Calculated properties

HSE06 gives orthorhombic K₂LiAsS₄ in Fddd, orthorhombic a calculated Eg of 3.0 eV.